Simulation summary

1. BaCaZnAs2 in No. 36: r²SCAN E_form -1.20 eV per atom
2. AsTe2 in No. 164: HSE (remark: doubtful: it includes the strain energy of another functional's geometry) E_form 0.13 eV per atom